DFT results

Calculations on CsInAs (C2/m) with DFT (PBEsol) yield a ρ of 5.152 g/cc, an average nearest-neighbor distance of 2.977 Å, a unit-cell parameter a of 11.51 Å, a b-axis lattice constant of 4.422 Å, a c of 8.291 Å and a ∠(a, c) of the conventional cell of 99.66 deg. With r2SCAN meta-GGA, we obtain for Al1 As2 Ga2 P1 (P3m1) a ρ of 4.378 g/cc, an average nearest-neighbor distance of 2.412 Å, a unit-cell parameter a of 3.947 Å, a c of 19.52 Å and an average of the 4 shortest interatomic distances from the P site of 2.395 Å.